DFT results

vdW-DF-C09 gives Ca4Au2O (space group P21/m) an electronic density of states near the Fermi level (within about 0.4 eV) of 0.435 states/eV per atom. DFT-PBEsol gives MgGeAl2In2Se8 (space group Cm) (fixed MgGeAl2In2S8 cell) an electronic density of states near the Fermi level (within about 0.4 eV) of 0.131 states/eV per atom. DFT-r2SCAN predicts that Zr2Fe2GeSb (space group I-42d) (spins ferromagnetic) has an electronic density of states near the Fermi level (within about 0.4 eV) of 0.366 states/eV per atom, a spin polarization around the Fermi energy of -84.57 % and a maximum local spin moment of 1.912 μ_B. DFT-PBEsol gives NpSi (space group P21/m) ((100)-plane biaxial strain: +4.5%, cell clamped out of plane) an electronic density of states near the Fermi level (within about 0.4 eV) of 2.413 states/eV per atom, a maximum local spin moment of 3.407 μ_B, a total energy per atom referenced to zero strain of 51.20 meV/atom and an average in-plane stress (σ_xx + σ_yy)/2 (tensile > 0) of 8.268 GPa. OFR2 predicts that W4BC (space group P2/c) (+1.5% biaxial strain in the (100) plane, other dimensions held) has an electronic density of states near the Fermi level (within about 0.4 eV) of 0.457 states/eV per atom. SCAN+rVV10 gives Al2ZnCu3 (space group Cmmm) an electronic density of states near the Fermi level (within about 0.4 eV) of 0.180 states/eV per atom. DFT-PBEsol predicts that Sr2Ge3Se8 (space group C2/m) (at 2 GPa) has an electronic density of states near the Fermi level (within about 0.4 eV) of 0.322 states/eV per atom. SCAN+rVV10 predicts that Zr2WNbS8 (space group P3m1) has an electronic density of states near the Fermi level (within about 0.4 eV) of 0.319 states/eV per atom. PBEsol+SOC predicts that W3TaS7Te (space group P3m1) has an electronic density of states near the Fermi level (within about 0.4 eV) of 0.213 states/eV per atom. optB88-vdW gives PbHf (space group Cmcm) an electronic density of states near the Fermi level (within about 0.4 eV) of 0.592 states/eV per atom and a largest normal-mode wavenumber at the simulation cell's Brillouin-zone center of 143.3 cm⁻¹. TASK predicts that Li2SrSiTe4 (space group P-421m) (remark: doubtful) has an electronic density of states near the Fermi level (within about 0.4 eV) of 0.362 states/eV per atom. DFT-PBEsol gives U4Te3O4 (space group I4/mmm) (uniaxially strained by +3% along [001]) (remark: doubtful) an electronic density of states near the Fermi level (within about 0.4 eV) of 1.772 states/eV per atom and a spin polarization around the Fermi energy of 93.56 %. GAM predicts that Zr3VS3Se5 (space group P3m1) (remark: doubtful: the average over energy may be far from the value at the Fermi level itself, and can even change the other way) has an electronic density of states near the Fermi level (within about 0.4 eV) of 0.407 states/eV per atom. MS1 gives V2Hf2SiGe (space group Cmcm) an electronic density of states near the Fermi level (within about 0.4 eV) of 0.536 states/eV per atom. DFT-r2SCAN predicts that ZnPt6Nb (space group Cmmm) has an electronic density of states near the Fermi level (within about 0.4 eV) of 0.464 states/eV per atom and a ΔE vs. P4/mmm order of 23.84 meV/atom. DFT-PBEsol predicts that Pd4BaO8 (space group R-3m) (fixed BaNi4O8 cell) (remark: doubtful: the cells may differ in a second way, such as a distortion that only some of them made, so their differences needn't come from the stated change) has an electronic density of states near the Fermi level (within about 0.4 eV) of 0.621 states/eV per atom. DFT-PBEsol gives MoNb11 (space group Cmmm) an electronic density of states near the Fermi level (within about 0.4 eV) of 1.295 states/eV per atom. rev-vdW-DF2 gives Sn3CuO4 (space group P4mm) an electronic density of states near the Fermi level (within about 0.4 eV) of 0.227 states/eV per atom. DFT-r2SCAN gives CoTiSi (space group Pnma) an electronic density of states near the Fermi level (within about 0.4 eV) of 0.711 states/eV per atom. SOGGA11 gives Cu2Ir4TiZr (space group P4/mmm) an electronic density of states near the Fermi level (within about 0.4 eV) of 0.738 states/eV per atom. SG4 gives PbCdAs2 (space group Amm2) an electronic density of states near the Fermi level (within about 0.4 eV) of 0.268 states/eV per atom. HSEsol gives Ni9Y2Mg (space group R3m) (biaxially strained by +1.5% in the (10-10) plane) an electronic density of states near the Fermi level (within about 0.4 eV) of 0.271 states/eV per atom, a spin polarization around the Fermi energy of 6.25 % and a maximum local spin moment of 0.691 μ_B. optPBE-vdW predicts that Ge3Bi2Te6 (space group R3m) (under an applied pressure of 2 GPa) has an electronic density of states near the Fermi level (within about 0.4 eV) of 0.268 states/eV per atom. DFT-HSE06 predicts that TiSc2N3 (space group I4/mmm) has an electronic density of states near the Fermi level (within about 0.4 eV) of 0.190 states/eV per atom. DFT-PBEsol predicts that Al4PtNiIr4Mn2Ti4 (space group I-42m) (fixed Hf4Mn2Ir4NiPtAl4 cell) has an electronic density of states near the Fermi level (within about 0.4 eV) of 0.455 states/eV per atom. DFT-HSE06 gives SrCa3Hf4Sb8 (space group R-3m) (at 2 GPa) an electronic density of states near the Fermi level (within about 0.4 eV) of 0.161 states/eV per atom. DFT-r2SCAN predicts that Cr6FePt5 (space group Immm) (on the lattice of Cr6FeCo5) (remark: doubtful: a control may not isolate what it is meant to, or may not be quite as described) has an electronic density of states near the Fermi level (within about 0.4 eV) of 1.008 states/eV per atom, a spin polarization around the Fermi energy of 28.92 % and a maximum local spin moment of 1.185 μ_B. WC gives Ga8Mn3Hf (space group P3m1) (under an applied pressure of 3 GPa) an electronic density of states near the Fermi level (within about 0.4 eV) of 0.479 states/eV per atom, a spin polarization around the Fermi energy of -3.83 % and a maximum local spin moment of 3.523 μ_B. DFT-r2SCAN gives Co8V3Ti (space group P-4m2) an electronic density of states near the Fermi level (within about 0.4 eV) of 1.140 states/eV per atom, a spin polarization around the Fermi energy of -13.01 % and a maximum local spin moment of 1.582 μ_B. DFT-PBEsol gives Al2NiCuRh2 (space group Cmmm) an electronic density of states near the Fermi level (within about 0.4 eV) of 0.575 states/eV per atom and a ΔE vs. Fmm2 order of -8.772 meV/atom. DFT (LDA) predicts that Cu2SrO3 (space group Pmmn) has an electronic density of states near the Fermi level (within about 0.4 eV) of 0.303 states/eV per atom. MS0 gives Y2NiGe3 (space group P6/mmm) an electronic density of states near the Fermi level (within about 0.4 eV) of 0.365 states/eV per atom.